DFT results

- hafnium zirconate (HfZrO4) (P2_1), O-site Se, ordered alloy, 2a site coordinated by 2 Zr, 1 Hf and 1 O at an average distance of 2.21 Å, under the growth conditions most favorable for this defect, Δμ_Se = -0.21 eV and Δμ_O = -3.46 eV relative to the elemental phases: r2SCAN with HSE06 band edges (remark: an unsure finite-size correction; not checked against measurements) formation energy at the VBM for charge state +4 -3.10 eV
- p(2×2)-reconstructed Ge(100) slab (initially adsorbate-free, tilted dimers) with HCl added at an areal density of 6.3 nm⁻², recoil ejection of GeHCl2 from the surface, COM kick to GeHCl2 along the outward normal, E_recoil = 3.146 eV, 1 Ge-Ge bond to slab, group's Ge at depth 1.80 Å from topmost atom, A_cell = 1.28 nm², T = 0 K, one run: r2SCAN molecular dynamics normal kinetic energy of GeHCl2 at 27.19 fs 2.63 eV, normal kinetic energy of GeHCl2 at 55.79 fs 1.86 eV, normal kinetic energy of GeHCl2 at 90.99 fs 1.12 eV, normal kinetic energy of GeHCl2 at 139.39 fs 0.48 eV, normal kinetic energy of GeHCl2 at 229.59 fs 0.11 eV
- interstitial O at the Σ9 (221)[1-10] symmetric tilt grain boundary in diamond-cubic Si, charge 0, one solute atom per 1.33 nm²: PBEsol (remark: not checked against measurements) segregation energy at the most stable site, relative to an interstitial site in bulk Si (negative = favorable segregation) -0.45 eV
- TiTaN2 (I4_1/amd), neutral Ta vacancy, reconstructed defect, one titanium atom vacating its site to become an antisite on the tantalum sublattice, elemental reference state for the missing Ta: PBEsol on rescaled r2SCAN geometries (remark: not checked against measurements; the real crystal is probably full of vacancies, unlike this ideal one) ΔEf 0.64 eV